Simulation summary

We ran r2SCAN on Cr4GaGeC2 in P-6m2 and found that its magnetic moment is 0.04 μ_B/atom.
When RbK2Ni2F7 in I4/mmm is calculated with r2SCAN+U, the mh (∥ ab) is 24 m0.
We ran r2SCAN on Ca3Fe2Cu2As4 in P2/c and found that its average Bader charge of Ca is 1.43 e, its average Bader charge of Fe is 0.59 e, its average Bader charge of Cu is -0.15 e and its average Bader charge of As is -1.29 e.
When orcelite (Ni5As2) is calculated with r2SCAN, the average Bader charge of Ni is 0.09 e and the average Bader charge of As is -0.24 e.
We ran r2SCAN+rVV10 on ZrNbTe3 in C2/m and found that its ε1 at 633 nm is 13 and its imaginary dielectric function ε2(633 nm) is 15.
When NaWSbO6 in Imma is calculated with r2SCAN, the energy offset between the first and second valence bands is 0.00 eV.
We ran r2SCAN on NaCuCdF6 in P-31c and found that its Na-site Vzz is 0.34 ×10²¹ V/m², its (Vxx − Vyy)/Vzz at the Na site is 0.00, its magnitude of CQ(Na) is 0.845 MHz, its max. NQR freq. (Na) is 0.423 MHz, its Cu-site Vzz is -0.41 ×10²¹ V/m² and its (Vxx − Vyy)/Vzz at the Cu site is 0.00.
We ran r2SCAN on Rb2SOF4 in Cmcm (remark: elastically unstable) and found that its elastic stiffness C44 is 9.8 GPa, its elastic stiffness C55 is 18.8 GPa and its elastic stiffness C66 is -5.6 GPa.
When C14H16CuN4O5 in P-1 is calculated with r2SCAN+rVV10, the energy above the convex hull is 190 meV atom⁻¹, the E_coh is 4.88 eV atom⁻¹ and the density is 1.63 g cm⁻³.
We ran r2SCAN on Ca3MnSc3Se8 in R-3m and found that its Ca-site Vzz is 0.65 ×10²¹ V/m², its (Vxx − Vyy)/Vzz at the Ca site is 0.69, its magnitude of CQ(Ca) is 0.643 MHz, its max. NQR freq. (Ca) is 0.131 MHz, its Mn-site Vzz is 0.31 ×10²¹ V/m² and its (Vxx − Vyy)/Vzz at the Mn site is 0.00.
When Li2AlCrO4 in P2/m is calculated with HSE06, the size of the largest magnetic moment inside any chromium atomic sphere is 2.43 μB.
We ran r2SCAN on Zr6Zn23C in Fm-3m and found that its heat of formation is -0.36 eV atom⁻¹.
We ran r2SCAN+U on Sr4Fe3O10 in P-1 and found that its electron effective mass is 1.30 m0.
We ran r2SCAN on YCo2BP in I4mm and found that its optical reflectivity R at 450 nm is 38 %, its optical reflectivity R at 550 nm is 50 %, its optical reflectivity R at 633 nm is 46 % and its optical reflectivity R at 650 nm is 46 %.
When SrAu2Sn3 in C2/m is calculated with r2SCAN, the ε1 at 633 nm is -2.8 and the imaginary dielectric function ε2(633 nm) is 20.
When Ni5Zn2GeB2 in P4/mbm is calculated with r2SCAN, the imaginary part of the dielectric constant due to interband transitions at 3 eV is 9.0 and the imaginary part of the dielectric constant due to interband transitions at 5 eV is 10.
When TlNb3VCl11 in Pnma is calculated with r2SCAN+U, the electron effective mass parallel to the layers is 43 m0, the electron effective mass for density of states calculations is 9.3 m0, the Nc at 300 K is 7.1e+20 cm^-3, the splitting between the lowest CB and the next like-spin CB is 0.00 eV, the hole eff. mass is 31 m0 and the in-plane hole mass is 26 m0.
When Y4PtAu3 in Pmm2 is calculated with r2SCAN, the average Bader charge of Y is 1.74 e, the average Bader charge of Pt is -1.90 e and the average Bader charge of Au is -1.69 e.
When Bi2IrO6 in Pc is calculated with HSE06, the size of the largest magnetic moment inside any iridium atomic sphere is 1.00 μB and the size of the largest magnetic moment inside any oxygen atomic sphere is 0.32 μB.
When cubic RbCdF3 in Pm-3m is calculated with r2SCAN shifted to the HSE06 gap, the n(0) is 1.50, the ε_inf is 2.24, the 589 nm refractive index is 1.51, the Abbe number is 76, the direct absorption edge (α = 1 μm⁻¹) is 7.00 eV and the computed blueshift of the absorption onset from the bandgap is 1.77 eV.
When Ac3CoO6 in Cmc21 is calculated with r2SCAN+U, the electron effective mass is 17.00 m0.
When Eu3HgO in Pm-3m is calculated with r2SCAN+rVV10, the ε1 at 633 nm is 1.1 and the imaginary dielectric function ε2(633 nm) is 10.
When SrLaCo2Si2 in P4mm is calculated with r2SCAN, the occupation n_3p per Si atom is 3.1 and the Si 3p-band center vs. EF (occupied states) is -3.06 eV.
We ran r2SCAN on Zr3Zn4Ga2 in C2/m and found that its unscreened plasma frequency is 3.65 eV, its rms Fermi velocity ⟨v_F²⟩^(1/2) is 4.76 ×10⁵ m/s, its ρλ is 18.2 ×10⁻¹⁶ Ω m², its lowest free-carrier plasma energy is 2.95 eV, its ħω_p (max) is 4.63 eV and its best-axis ρλ is 12.7 ×10⁻¹⁶ Ω m².